Formula; Symmetry; Case; Method; Result
SiSn; P63mc; +0.5% biaxial strain in the (0001) plane; optB88-vdW; frequency of the lowest Γ-point optical mode (negative values denote imaginary frequencies) 37.91 cm^-1
ZrN; P63/mmc; -1.5% biaxial strain in the (11-20) plane, other dimensions held; PBEsol; frequency of the lowest Γ-point optical mode (negative values denote imaginary frequencies) 193.1 cm^-1
MoW₂N₃; I4/mmm, No. 139; -; PBE; frequency of the lowest Γ-point optical mode (negative values denote imaginary frequencies) -101.7 cm^-1
Ga2SeS; -; sheet; PBE; frequency of the lowest Γ-point optical mode (negative values denote imaginary frequencies) 58.26 cm^-1
YSc2Ga2N5; Imm2; on the lattice of YSc2In2N5; LDA; frequency of the lowest Γ-point optical mode (negative values denote imaginary frequencies) -202.4 cm^-1
RuNbN₂; P4/mmm, No. 123; pressurized to 6 GPa; PET-MAD-S 1.6 (machine-learned potential); frequency of the lowest Γ-point optical mode (negative values denote imaginary frequencies) -219.9 cm^-1
ordered Sn₀.₂₅Ge₀.₂₅Si₀.₅O₂; Immm, No. 71; pressurized to 6 GPa; PBEsol; "frequency of the lowest Γ-point optical mode (negative values denote imaginary frequencies) 129.7 cm^-1; mean electronic dielectric constant ε_∞ 3.919; polarization-averaged long-wavelength refractive index 1.980"
ZrNbCN; P4/mmm, No. 123; -; r2SCAN; frequency of the lowest Γ-point optical mode (negative values denote imaginary frequencies) 196.0 cm^-1
wurtzite MgO; P63mc; -; PBEsol; frequency of the lowest Γ-point optical mode (negative values denote imaginary frequencies) 190.9 cm^-1
Ca₂TiSnO₆; P4/mmm, No. 123; -; SevenNet-l3i5 (machine-learned potential); frequency of the lowest Γ-point optical mode (negative values denote imaginary frequencies) -170.5 cm^-1
2H-tungsten(IV) selenide; -; (0001) biaxial strain, ε = +1%; PBE+D3(BJ); frequency of the lowest Γ-point optical mode (negative values denote imaginary frequencies) 26.18 cm^-1
K₃Cl₂Br; P3̄m1, No. 164; (0001) biaxial strain, ε = -1%; PBE; frequency of the lowest Γ-point optical mode (negative values denote imaginary frequencies) 72.60 cm^-1
ordered In₀.₇₅Ga₀.₂₅Se; Cmmm, No. 65; -; PBEsol; frequency of the lowest Γ-point optical mode (negative values denote imaginary frequencies) 48.63 cm^-1
AuPdSn₂; P3̄m1, No. 164; in the unit cell of AuCuSn₂; PET-OMAD-S (machine-learned potential); frequency of the lowest Γ-point optical mode (negative values denote imaginary frequencies) 72.44 cm^-1
ZrSSe; C2/m; +1.5% uniaxial strain along [010], other dimensions held; PBE+D3(BJ); frequency of the lowest Γ-point optical mode (negative values denote imaginary frequencies) 64.96 cm^-1
InBAsSb; Pmm2, No. 25; -; PBEsol; frequency of the lowest Γ-point optical mode (negative values denote imaginary frequencies) 41.47 cm^-1